First-principles data

compound; method; remark; thermochemical onset at 0 K [eV]
gas-phase dissociative electron attachment e⁻ + AsCl2(SMe) → AsCl(SMe) + Cl⁻; r2SCAN-D4//ωB97X-D3(BJ); not checked against measurements; -0.39